Computed values

Compound	Space group	System	Theory	Remark	Result
OZr2	#149	-	HISS	-	electronic DOS in a window of about ±0.4 eV centered on the Fermi energy 0.292 states/eV per atom
As3Se4	-	freestanding sheet	HSE06	doubtful	electronic DOS in a window of about ±0.4 eV centered on the Fermi energy 0.319 states/eV per atom
La9ScSn2	#123	Ga atom occupying a Sn lattice site, substituted fraction x = 1/4	HSE06	-	electronic DOS in a window of about ±0.4 eV centered on the Fermi energy 1.052 states/eV per atom
full-Heusler Co2GaMn	-	Ni atom occupying a Ga lattice site, Ni doping level: 25%	LDA	-	electronic DOS in a window of about ±0.4 eV centered on the Fermi energy 1.029 states/eV per atom; spin polarisation in the vicinity of the Fermi level 22.10 %; total spin moment per cell 17.49 Bohr magnetons; largest on-site spin moment 2.524 Bohr magnetons
CoFeMn2	#119	-	r²SCAN	doubtful	electronic DOS in a window of about ±0.4 eV centered on the Fermi energy 0.647 states/eV per atom; spin polarisation in the vicinity of the Fermi level -21.43 %; largest on-site spin moment 3.002 Bohr magnetons
Hf2FeIr	P4/mmm	Zn substituting for Fe, 1 in 8	r2SCAN+rVV10	-	electronic DOS in a window of about ±0.4 eV centered on the Fermi energy 0.554 states/eV per atom; spin polarisation in the vicinity of the Fermi level 20.55 %; total spin moment per cell 6.572 Bohr magnetons; largest on-site spin moment 1.758 Bohr magnetons
Co5Cu2Al7	P4/mmm	-	WC	-	electronic DOS in a window of about ±0.4 eV centered on the Fermi energy 0.419 states/eV per atom
Au2AgInSb	P3m1	neutral Ag-on-Sb antisite, 30-atom cell	AM05	-	electronic DOS in a window of about ±0.4 eV centered on the Fermi energy 0.356 states/eV per atom
LaYBC2	I4mm	neutral La vacancy, 25-atom cell	optB88-vdW	-	electronic DOS in a window of about ±0.4 eV centered on the Fermi energy 0.262 states/eV per atom
Sc4RuCu2Ga	R-3m	-	PBEsol	-	electronic DOS in a window of about ±0.4 eV centered on the Fermi energy 0.607 states/eV per atom
CHfN2Ti2	#164	Zr atom occupying a Hf lattice site, Zr doping level: 25%	HSE03	-	electronic DOS in a window of about ±0.4 eV centered on the Fermi energy 0.279 states/eV per atom
SeV2	#129	Te atom occupying a Se lattice site, substituted fraction x = 1/8	HSE06+D3(BJ)	-	electronic DOS in a window of about ±0.4 eV centered on the Fermi energy 0.568 states/eV per atom
BaPtAl2	Cmcm	neutral Ba vacancy, 32-atom cell	MS-B86bl	-	electronic DOS in a window of about ±0.4 eV centered on the Fermi energy 0.490 states/eV per atom
CMgTi3	#221	Cu atom occupying a Mg lattice site, substituted fraction x = 1/7	HSE06	-	electronic DOS in a window of about ±0.4 eV centered on the Fermi energy 0.414 states/eV per atom
Mg7Sb	#187	In atom occupying a Mg lattice site (site 2 of 3), substituted fraction x = 1/42	AM05	-	electronic DOS in a window of about ±0.4 eV centered on the Fermi energy 0.409 states/eV per atom
TiV3	#225	-	r2SCAN+SOC	-	electronic DOS in a window of about ±0.4 eV centered on the Fermi energy 1.722 states/eV per atom
ZrWN2	P-6m2	-	PBEsol	-	electronic DOS in a window of about ±0.4 eV centered on the Fermi energy 0.377 states/eV per atom
BaSrRu2O6	I-42m	-	r²SCAN	-	electronic DOS in a window of about ±0.4 eV centered on the Fermi energy 0.299 states/eV per atom; spin polarisation in the vicinity of the Fermi level -67.09 %; largest on-site spin moment 1.272 Bohr magnetons
N7PTi5Zr3	#1	near pair	OFR2	-	electronic DOS in a window of about ±0.4 eV centered on the Fermi energy 0.446 states/eV per atom
C4Mo2TaW	#156	-	PBEsol	-	electronic DOS in a window of about ±0.4 eV centered on the Fermi energy 0.343 states/eV per atom
S4Se4Sn3W	#160	Cl atom occupying a S lattice site (next to 3 Sn), substituted fraction x = 1/8	r²SCAN	doubtful: the average over energy may be far from the value at the Fermi level itself, and can even change the other way	electronic DOS in a window of about ±0.4 eV centered on the Fermi energy 0.327 states/eV per atom
Mo3V4	#166	neutral Mo monovacancy (next to 8 V), 28 atoms per supercell	LDA	-	electronic DOS in a window of about ±0.4 eV centered on the Fermi energy 0.990 states/eV per atom
SrPtGa	P-6m2	-	LAK	-	electronic DOS in a window of about ±0.4 eV centered on the Fermi energy 0.600 states/eV per atom
Ag4CaLaMg2	#166	neutral Ag-on-Ca antisite defect, 32 atoms per supercell	PBEsol	-	electronic DOS in a window of about ±0.4 eV centered on the Fermi energy 0.533 states/eV per atom
Mo2NbS10Ta2	#1	I atom occupying a S lattice site (site 5 of 10), substituted fraction x = 1/20	r2SCAN+rVV10+SOC	-	electronic DOS in a window of about ±0.4 eV centered on the Fermi energy 0.354 states/eV per atom
Y4AgIn	P4/mmm	Pd substituting for Ag, 1 in 4	LDA	-	electronic DOS in a window of about ±0.4 eV centered on the Fermi energy 1.214 states/eV per atom
Ca2SnZn	#123	neutral Sn monovacancy, 32 atoms per supercell	optB88-vdW	-	electronic DOS in a window of about ±0.4 eV centered on the Fermi energy 0.481 states/eV per atom
paramelaconite (Cu4O3)	-	W atom occupying a Cu lattice site (4-fold site), substituted fraction x = 1/16	WC	-	electronic DOS in a window of about ±0.4 eV centered on the Fermi energy 0.450 states/eV per atom; spin polarisation in the vicinity of the Fermi level -4.83 %; total spin moment per cell 1.755 Bohr magnetons; largest on-site spin moment 0.398 Bohr magnetons
CoMo6Pt	#123	neutral Co-on-Mo antisite defect (next to 2 Co, 8 Mo and 2 Pt), 32 atoms per supercell	HSE06	-	electronic DOS in a window of about ±0.4 eV centered on the Fermi energy 0.724 states/eV per atom
HfMoN	P4/nmm	-	BEEF-vdW	-	electronic DOS in a window of about ±0.4 eV centered on the Fermi energy 0.409 states/eV per atom
Co2P2Ti	#139	-	optPBE-vdW	-	electronic DOS in a window of about ±0.4 eV centered on the Fermi energy 0.705 states/eV per atom; spin polarisation in the vicinity of the Fermi level 5.20 %; largest on-site spin moment 0.438 Bohr magnetons
anti-ThCr2Si2-type BiLa2O2	-	S atom occupying an O lattice site, substituted fraction x = 1/10	PBEsol	-	electronic DOS in a window of about ±0.4 eV centered on the Fermi energy 0.187 states/eV per atom